SrCaMg2Si2 (Pmn21)
functional: r2SCAN
mass density: 2.68 g/cm³
energy above the convex hull of competing phases: 15 meV atom⁻¹
cohesive energy (E_coh): 3.25 eV per atom

FeReO4 (P-1)
functional: r2SCAN
maximum local magnetic moment: 3.54 μB
magnetic polarization J: 0.00 T
energy change from FM to the most stable non-FM ordering: -173.1 meV per magnetic atom